First-principles data

crystal & symmetry & system & method & remark & result \\
\hline
rhombohedral YHBr2 & No. 160 & V_{H}^0 defect, relative to the pure elements, supercell of 28 atoms & HSE06+D3(BJ) & doubtful: it includes the strain energy of another functional's geometry & defect formation energy 1.24 eV \\
monoclinic LiFeSn2O6(001) surface & No. 15 & film thickness 5.5 Å & HSE06 & not the ground state & ionization potential 7.42 eV \\
RhCo3 & P4/mmm & - & N12 & - & energy of formation 0.07 eV per atom \\
rhombohedral YPt2Al & No. 166 & - & r2SCAN & - & lattice constant a 4.328 Å; lattice constant c 14.10 Å \\
tetragonal ordered Mg0.8Zn0.2Se(100) surface & No. 119 & film thickness 4.1 Å & HSE06 & - & surface energy 0.38 J/m² \\
monoclinic Pb2PdCl6(001) surface & No. 14 & film thickness 4.0 Å & rev-vdW-DF2 & - & ionization potential 6.61 eV \\
cubic cadmium oxide (CdO) & No. 225 & (001) facet, film thickness 11.8 Å & r2SCAN & - & mean distance to the nearest neighbour 2.357 Å; distance between the film's outermost nuclei 9.467 Å; shortest distance between two atoms 2.350 Å \\
Mg2BrI3 & Pm & neutral I vacancy (site 1 of 3), 24-atom cell & r²SCAN+D3(BJ) & - & net spin moment of the cell 1 μB; largest spin moment on one atom 0.067 μB \\
Hf3TaSe8 & - & V_{Se}^0 defect (site 4 of 4) in a sheet, relative to the pure elements, supercell of 36 atoms & r2SCAN & - & defect formation energy 2.98 eV \\
In7GaP8 & Cm & - & HSE06 & - & calculated widest gap near the Fermi level 1.419 eV; calculated gap between filled and empty levels 1.419 eV \\
kutnahorite (CaMnC2O6) & - & Bi_{Mn} defect, substituted fraction x = 1/4 & PBEsol & - & substitution energy 3.03 eV \\
4Ha-tantalum diselenide & - & Cd_{Ta} defect (site 3 of 3), substituted fraction x = 1/12 & rVV10 & - & substitution energy 2.70 eV \\
tetragonal TiGaAl & No. 141 & Ti_{Al}^0 defect, calculated in a cell of 24 atoms & r²SCAN+D3(BJ) & - & density of states within about 0.4 eV of the Fermi level 0.500 states/eV per atom \\
Zn7S5Te2 & P1 & P substituting for S (site 3 of 5), 1 in 10 & PBEsol & doubtful & substitution energy 1.75 eV \\
tetragonal LaRh2P2(100) surface & No. 129 & film thickness 8.3 Å & r²SCAN+SOC & - & surface energy 1.10 J/m² \\
trigonal PbCdSnS3 & No. 156 & - & sX-LDA & - & calculated smallest direct gap 0.631 eV \\